Simulation summary

compound & space group & case & functional & remark & result \\
\hline
first transition state in the aqueous cleavage of the Si-Si bond of SiHF2-SiH3 (a cluster model of silicon) by acid hydrolysis with H3O⁺ & - & 3 further explicit waters, etchant at 1 mol/L, associative path; at this point: Si-O forms and H transfer & ωB97M-V/SMD//B3LYP-D4 & - & Wiberg index of the scissile Si–Si bond to the leaving group 0.93; q$_{IAO}$(central Si) 1.31 e; charge of the departing Si atom in the intrinsic atomic orbital basis 0.31 e; Wiberg index for the partially formed Si-O bond 0.37 \\
Al(C2H5)2Cp adsorbed on Al/Cu-terminated θ-CuAl2(101) & - & - & detailed balance with unit sticking on r2SCAN+rVV10//rev-vdW-DF2 & the same calculation in rev-vdW-DF2 missed its lab check on binding energies & log10(k$_d$/s⁻¹) for desorption at 200 °C 1.7; log10(k$_d$/s⁻¹) for desorption at 300 °C 4.5; log10(k$_d$/s⁻¹) for desorption at 400 °C 6.4 \\
monoclinic ZrO2 & P21/c & Mn on Zr's site, charge -1, spin 2, about C1 symmetry, nucleus: O with 2 Zr at 2.00 to 2.08 Å and 1 Mn at 2.18 Å, 2.18 Å from the atom with the most spin & PBEsol on HSE06 geometries & - & ¹⁷O hyperfine coupling (A$_{xx}$ + A$_{yy}$ + A$_{zz}$)/3 -13.3 MHz; uniaxial hyperfine constant b of the oxygen-17 nucleus (A∥ = a + 2b) -1.87 MHz; ¹⁷O NQCC -1.30 MHz; Voronoi atomic spin population ρ 0.073 electrons \\
rhombohedral BaTiO$_3$ & - & Y$_\text{Ba}$ & HSE06 hybrid DFT & a further charge may be stable; this method missed its lab check & maximum stable charge state, q$_{max}$ 1 e; minimum stable charge state 0.00 e \\
the gas-phase ligand exchange GeH2Cl2 + BH3 → GeH3Cl + BH2Cl & - & - & r2SCAN-D4//ωB97X-D3(BJ) & not checked against measurements & 298 K reaction enthalpy -32.3 kJ mol⁻¹ \\
clean hexagonal La$_2$O$_3$(0001) & - & etch step *OH + *OH → *O + H2O(g) (H2O forming from OH and a neighbouring OH; once the site has reacted with 2 HCl), 1.20 nm² cell & HSE06-D3(BJ)//r2SCAN+rVV10 & not checked against measurements; other bonds change too; the initial surface may have a lower form & kinetic barrier 0.96 eV; backward activation energy E$_a$,b (adsorbed products as reference) 0.28 eV; largest forward energy span between any two states of the reaction profile, including desorption 1.41 eV \\
polar Pca2₁ ZrO$_2$ with cation-site fractions of 12.5% Sc and 6.25% Mo & - & stress-free, one quasi-random Zr26Sc4Mo2O64 cell & DFT (PBEsol) & not checked against measurements; uncertain, as one strain is very soft & Hill-averaged bulk modulus 177 GPa; arithmetic mean of the Voigt and Reuss shear moduli 92 GPa \\
Al$_2$SiO$_5$ (amorphous) & - & reaction Si-O + HCl → Si-Cl + H-O of one molecule with one Si-O bond, at one 1.61 Å bond picked for a low product, with the attacked Si bonded to 4 O, and the leaving O to 1 Si and 1 Al at an angle of 113° to the bond, in the product & r2SCAN+rVV10 & a learned potential made the glass; other bonds change too; the molecule splits at another bond first & d(Si–O) between the attacked and leaving atoms 3.32 Å; distance between the attacked Si and the Cl of the molecule 2.02 Å; distance d(Cl–H) between the molecule's Cl and the H being transferred 2.88 Å; interatomic distance between the departing O and the migrating H 0.97 Å \\
amorphous HfSiO4 & - & reaction Si-O + CH3OH → Si-OCH3 + H-O of one molecule with one Si-O bond, at one 1.62 Å bond picked as typical, with the attacked Si bonded to 4 O, and the leaving O to 2 Si at an angle of 133° to the bond, at the transition state & r2SCAN+rVV10 & a learned potential made the glass & net charge on the attacked Si by Bader partitioning 3.24 e; q$_{Bader}$(leaving O) -1.52 e; Bader charge q of the O from the incoming molecule -1.34 e; net atomic charge of the transferred H from Bader analysis 0.64 e \\
corundum (Al$_2$O$_3$) & - & C$_\text{O}$-Y$_\text{Al}$ complex, charge -1, spin 1/2, about C1 symmetry, nucleus: O with 3 Al at 1.81 to 1.95 Å and 1 Y at 2.12 Å, 4.2 Å from the atom with the most spin & HSE06 hybrid DFT & - & ¹⁷O hyperfine coupling (A$_{xx}$ + A$_{yy}$ + A$_{zz}$)/3 -9.95 MHz; uniaxial hyperfine constant b of the oxygen-17 nucleus (A∥ = a + 2b) -2.75 MHz; ¹⁷O NQCC 3.13 MHz; EFG asymmetry parameter η 0.71; Voronoi atomic spin population ρ 0.015 electrons; PAW-sphere s spin population of the atom 0.001 electrons \\
hexagonal VSi$_2$ & No. 180 & C40 structure, in tension along [0001], other stresses relaxed & DFT (PBEsol) & - & true stress at 15% elongation 35.7 GPa; true stress at 17.5% elongation 37.2 GPa; true stress at 20% elongation 37.8 GPa; true stress at 22.5% elongation 37.7 GPa; true stress at 25% elongation 36.8 GPa \\
cubic Y$_2$O$_3$ & No. 206 & Ge$_\text{Y}$-H$_\text{i}$ complex, charge 0, on the Y site with 6 O at 2.28 Å, atom: O with 1 H at 1.00 Å and 3 Y at 2.27 to 2.39 Å, 1.0 Å from the defect & r2SCAN ΔSCF & such values missed their lab check & O 1s core-level shift relative to the perfect crystal 1.50 eV; O 1s initial-state CLS vs. defect-free bulk 1.06 eV; screening contribution to the O 1s binding-energy shift with respect to the pristine crystal 0.44 eV \\
diffusion of the interstitial B along the (114)[1-10] symmetric tilt grain boundary in C11b MoSi2 & - & - & RPBE & not checked against measurements & defect segregation energy, E$_{seg}$, from the MoSi$_2$ bulk to the boundary (negative for attraction) -1.38 eV \\
the reaction MoO2I2* → MoO2I* + I* on Mo(110) precovered with 10.7 H per nm² & - & 1.12 nm² cell & harmonic transition-state theory on RPBE//rev-vdW-DF2 & may be too fast, as any rise to the separated fragments isn't counted & common logarithm of the reaction probability per surface collision from the gas phase at 300 °C, layer blocking not included 0.0 \\
a free-standing (100) film of 6 cation layers cut from rutile (P42/mnm) TiO2 & - & 2×2 cell, with 1 × (3 O replaced by 2 N) on each face per 54 Å² cell & r2SCAN+rVV10 & not checked against measurements & average cation Bader charge in cation layer 1 (counted from the surface with the higher vacuum level) 2.20 e; average cation Bader charge in cation layer 2 (counted from the surface with the higher vacuum level) 2.30 e; average cation Bader charge in cation layer 3 (counted from the surface with the higher vacuum level) 2.35 e; average cation Bader charge in cation layer 4 (counted from the surface with the higher vacuum level) 2.35 e; average cation Bader charge in cation layer 5 (counted from the surface with the higher vacuum level) 2.30 e; average cation Bader charge in cation layer 6 (counted from the surface with the higher vacuum level) 2.19 e \\
CO on Si-terminated HfSi(210) (b < c < a setting) & - & - & RPBE//rev-vdW-DF2 & the same calculation in rev-vdW-DF2 missed its lab check on binding energies & adsorption free energy in the harmonic approximation at 200 °C and 10 Pa 0.37 eV; adsorption free energy in the harmonic approximation at 300 °C and 10 Pa 0.62 eV; adsorption free energy in the harmonic approximation at 400 °C and 10 Pa 0.86 eV \\
amorphous Ga-Zn oxide (Ga:Zn = 5:1) & - & O atom (bonded to 3 Ga; 2.68 Å from the defect) at an O vacancy (charge 0; the missing O was bonded to 3 Ga; nearest metals Ga at 1.4 Å, Ga at 1.6 Å, Ga at 2.6 Å, Ga at 3.3 Å and Ga at 3.3 Å) & r2SCAN meta-GGA & such values missed their lab check; a learned potential made the glass; includes a lasting rearrangement of the glass & C_Q(¹⁷O) 4.17 MHz; EFG asymmetry parameter η 0.23 \\
zinc-blende GaAs & F-43m & As on Ga's site next to a vacancy of Ga, net spin 1 μB at charge 0 and 0 μB at charge -1 & HISS & - & generalized coordinate change ΔQ, charge states 0/-1 3.78 amu^½ Å; largest shift in atomic position between the relaxed 0 and -1 charge states 0.30 Å \\
bare monoclinic HfO2(001) & - & C atom (bonded to 2 F and C) of intact adsorbed hexafluorobutadiene, coverage 0.95 per nm² & r2SCAN on r2SCAN+rVV10 geometries & the surface is metastable, as it has a lower form; at best metastable, as a reacted form is lower; a bond of the surface opens & ground-state Bader charge of C 1.15 e; q$_{Bader}$(C) with the core hole (hole charge included) 0.31 e; extra electrons in the adsorbate's Bader volumes with the core hole relative to the ground state (overestimate of charge transfer) 0.21 \\
cubic CoSi$_2$ & No. 225 & randomly distributed substitutional Al on Si sites, 5.8 per 100 lattice sites, or 9% of the Si sites & r2SCAN on PBEsol geometries & - & density of states at the Fermi level 0.38 states/(eV atom) \\
reaction SiH3CH3* → CH3* + SiH3* on Si-terminated IrSi(011) (axes b < a < c) precovered with 2.5 CH2CHCH2 per nm² & - & 1.57 nm² cell & harmonic transition-state theory on r2SCAN+rVV10//rev-vdW-DF2 & the same calculation in rev-vdW-DF2 missed its lab check on clean surfaces' barriers; the layer rearranges into a higher form than its reference, and a lower one may exist & log10(k$_{rev}$/s⁻¹) at 300 °C, per site at unit coverages -17.6 \\
monoclinic Ga$_2$O$_3$ & - & Ca$_\text{Ga}$-Va$_\text{Ga}$ complex, charge -1, spin 1/2, on the Ga site with 4 O at a mean 1.84 Å and the Ga site with 6 O at a mean 2.00 Å, about C1 symmetry, nucleus: O with 3 Ga at 1.83 to 1.95 Å, 2.56 Å from the atom with the most spin & DD-PBE0 on HSE06 geometries & - & ¹⁷O hyperfine coupling (A$_{xx}$ + A$_{yy}$ + A$_{zz}$)/3 -4.20 MHz; uniaxial hyperfine constant b of the oxygen-17 nucleus (A∥ = a + 2b) -2.27 MHz; ¹⁷O NQCC 6.98 MHz; Voronoi atomic spin population ρ 0.011 electrons \\
hexagonal TaSi$_2$ & No. 180 & bismuth diffusing by the vacancy mechanism, on Si's site, paired with a vacancy of Si, rich limits set by the pure elements or spontaneous vacancies, ignoring other compounds & optB86b-vdW on r2SCAN geometries & the same calculation in r2SCAN missed its lab check; diffusion in real samples may be far faster & Q with thermal equilibrium vacancies (Ta-rich limit) 1.77 eV; Q with thermal equilibrium vacancies (Si-rich limit) 2.45 eV \\
the reaction SiClCH3* → SiCH3* + Cl* on Si/Ti-terminated C54-TiSi2(131) (axes a < b < c) & - & - & RPBE//rev-vdW-DF2 & not checked against measurements & reaction energy with each species adsorbed separately -1.07 eV \\